First-principles data

| compound | symmetry | system | theory | result |
|---|---|---|---|---|
| ordered Ga0.5Al0.5P0.375As0.625 | Pm | uniaxial strain ε = -1.6% along [010] | PET-OMat-S (machine-learned potential) | strain energy Es 2.143 meV atom⁻¹; tension-positive uniaxial stress -1.902 GPa |
| ordered W0.25Mo0.75 | C2/m | (010) in-plane biaxial strain of -0.5% | PBEsol | DOS near EF (about ±0.2 eV) 0.562 states/eV per atom; strain energy Es 1.368 meV atom⁻¹; average of the two in-plane principal stresses (tension taken as positive) -2.511 GPa |